* face-centered cubic Ir: r2SCAN+rVV10 relative change in optimized cell volume vs. vdW-DF2-B86R (rev-vdW-DF2) -1.9 %
* orthorhombic PtSi (Pnma): r2SCAN+rVV10 relative change in optimized cell volume vs. vdW-DF2-B86R (rev-vdW-DF2) -2.3 %
* fcc Ni: RPBE relative change in optimized cell volume vs. vdW-DF2-B86R (rev-vdW-DF2) 4.9 %
* tetragonal WSi2 (I4/mmm): RPBE relative change in optimized cell volume vs. vdW-DF2-B86R (rev-vdW-DF2) 1.6 %
* C40 NbSi2 (P6422): optB88-vdW relative change in optimized cell volume vs. vdW-DF2-B86R (rev-vdW-DF2) 1.4 %
* MnP-type NiSi: RPBE relative change in optimized cell volume vs. vdW-DF2-B86R (rev-vdW-DF2) 2.8 %
* Ni2Si (Pnma): optB88-vdW relative change in optimized cell volume vs. vdW-DF2-B86R (rev-vdW-DF2) 1.9 %
* diamond cubic Si: r2SCAN+rVV10 relative change in optimized cell volume vs. vdW-DF2-B86R (rev-vdW-DF2) -1.2 %
* CsCl-type RuAl: r2SCAN+rVV10 relative change in optimized cell volume vs. vdW-DF2-B86R (rev-vdW-DF2) -1.6 %
* alpha-B: RPBE relative change in optimized cell volume vs. vdW-DF2-B86R (rev-vdW-DF2) 2.2 %
* RuO2 (P42/mnm): r2SCAN+rVV10 (remark: open d shells are described poorly without a U) relative change in optimized cell volume vs. vdW-DF2-B86R (rev-vdW-DF2) -1.7 %
* CsCl-type RuSi (Pm-3m): r2SCAN+rVV10 relative change in optimized cell volume vs. vdW-DF2-B86R (rev-vdW-DF2) -2.3 %
* Pt (Fm-3m): RPBE relative change in optimized cell volume vs. vdW-DF2-B86R (rev-vdW-DF2) 2.9 %
* α-Ti (P63/mmc): r2SCAN+rVV10 relative change in optimized cell volume vs. vdW-DF2-B86R (rev-vdW-DF2) 1.1 %